DFT-PBEsol run on cubic BAs [F-43m], (110) surface, 10.1 Å film finished: electron affinity χ = 4.85 eV